Simulation summary

formula; symmetry; functional; remark; r2SCAN orbital moment on the atom with the largest magnetic moment [μ_B]
rhombohedral Y₂Fe₃Ir; #166; r²SCAN with spin-orbit coupling in second variation; -; 0.072
tetragonal TaFe₄P₂; #136; r²SCAN with spin-orbit coupling in second variation; -; 0.052
rhombohedral Ba₈Mn₃Os₄WO₂₄; #166; r²SCAN with spin-orbit coupling in second variation; -; 0.020
hexagonal Co₃Ni; #194; r²SCAN with spin-orbit coupling in second variation; -; 0.067
tetragonal Mn₂BiSb; #99; r²SCAN with spin-orbit coupling in second variation; -; 0.042
tetragonal Mn₄Ir₂Zn₂C; #123; r²SCAN with spin-orbit coupling in second variation; -; 0.026
tetragonal Mn₆Zn₂CN; #123; r²SCAN with spin-orbit coupling in second variation; -; 0.005
hexagonal Hf₂FeAl₃; #194; r²SCAN with spin-orbit coupling in second variation; -; 0.076
tetragonal Mn₅Ir₂Ga; #115; r²SCAN with spin-orbit coupling in second variation; -; 0.022
tetragonal Mn₇Os₂Ir₂Ga; #119; r²SCAN with spin-orbit coupling in second variation; -; 0.044
triclinic MnFeO₃; #2; r²SCAN with spin-orbit coupling in second variation; hardly tested for such a crystal; 0.018
orthorhombic VOI; #59; r²SCAN with spin-orbit coupling in second variation; hardly tested for such a crystal; -0.025
Fe4CoBe2Si; I4/mcm; r²SCAN with spin-orbit coupling in second variation; -; 0.053
tetragonal HfMnCoAl; #129; r²SCAN with spin-orbit coupling in second variation; -; -0.020
Fe2CoNi; P4/mmm; r²SCAN with spin-orbit coupling in second variation; -; 0.047
D019 Fe₃Ga; #194; r²SCAN with spin-orbit coupling in second variation; -; 0.048
tetragonal ordered Fe₃Ge₀.₅Si₀.₅; #123; r²SCAN with spin-orbit coupling in second variation; -; 0.039
rhombohedral HfFe₃; #166; r²SCAN with spin-orbit coupling in second variation; -; 0.035
hexagonal Zr₂Fe₃Os; #194; r²SCAN with spin-orbit coupling in second variation; -; 0.049
monoclinic Ta₄Mn₅CoAl₂; #12; r²SCAN with spin-orbit coupling in second variation; -; -0.011
trigonal Fe₆C; #164; r²SCAN with spin-orbit coupling in second variation; -; 0.059
tetragonal FePdPt; #107; r²SCAN with spin-orbit coupling in second variation; -; 0.047
hexagonal Lu₂Fe₉Ga; #187; r²SCAN with spin-orbit coupling in second variation; -; 0.038
FeNi7; Fm-3m; r²SCAN with spin-orbit coupling in second variation; -; 0.046
tetragonal Fe₂OsAl; #131; r²SCAN with spin-orbit coupling in second variation; -; 0.079
trigonal FeCo₂; #164; r²SCAN with spin-orbit coupling in second variation; -; 0.043
hexagonal FeCoP; #189; r²SCAN with spin-orbit coupling in second variation; -; 0.035
tetragonal FeNi₄; #87; r²SCAN with spin-orbit coupling in second variation; -; 0.047
orthorhombic YFeIr; #74; r²SCAN with spin-orbit coupling in second variation; -; 0.092
Mn13Ir7; P4/m; r²SCAN with spin-orbit coupling in second variation; -; 0.032